| Compound | Symmetry | Case | Method | Mean lattice thermal conductivity at 300 K by the Boltzmann equation in a learned potential [W/(m K)] | Lattice thermal conductivity in its best direction at 300 K by the Boltzmann equation in a learned potential [W/(m K)] | Lattice thermal conductivity in its worst direction at 300 K by the Boltzmann equation in a learned potential [W/(m K)] | Ratio of the best direction's lattice thermal conductivity to the worst's at 300 K by the Boltzmann equation in a learned potential | Mean lattice thermal conductivity with one isotope of each element at 300 K by the Boltzmann equation in a learned potential [W/(m K)] | Mean width of the phonons, as a share of their frequency, at 300 K by the Boltzmann equation in a learned potential [%] |
|---|---|---|---|---|---|---|---|---|---|
| BeAlBS4 | I-4 | temperature: 300, grain: 20 | Boltzmann equation in PET-MAD, on a structure that the potential relaxed and DFT didn't | 31.93 | 39.21 | 28.29 | 1.39 | 32.55 | 0.50 |
| CsBaVO4 | P212121 | temperature: 300 | Boltzmann equation in PET-MAD, on a structure that the potential relaxed and DFT didn't | 0.70 | 0.87 | 0.57 | 1.51 | 0.71 | 5.54 |
| LiLuSi | F4̄3m | temperature: 300 | Boltzmann equation in PET-MAD, on a structure that the potential relaxed and DFT didn't | 9.41 | 9.41 | 9.41 | 1.00 | 9.45 | 1.42 |
| CrGeAsO₆ | P312 | temperature: 300 | Boltzmann equation in PET-OMat, on a structure that the potential relaxed and DFT didn't | 20.50 | 21.96 | 17.57 | 1.25 | 20.91 | 0.95 |